Computed values

O vacancy with added Cl near the interface of nitrided SiO2 on the polar faces of 4H-SiC, nitrided SiO2/4H-SiC(0001) Si-face interface 1, 0.9 Å into the amorphous SiO2 | HISS (remark: one site in one model; the same calculation in HSE06 missed its lab check) | transition level above valence band of 4H-SiC (+1/0): 3.04 eV | transition level above valence band of 4H-SiC (0/-1): 3.67 eV